Computed values

* AuCuSi(110) slab [F-43m, #216], 10.1 Å film: r2SCAN (remark: doubtful) electronic DOS in a window of about ±0.2 eV centered on the Fermi energy 0.383 states/eV per atom
* HLiSe [Cc, #9], neutral vacancy on the hydrogen sublattice (V_{H}), 72-atom cell: r2SCAN cell spin magnetic moment 1 μB, maximum spin magnetic moment on a single atom 0.550 μB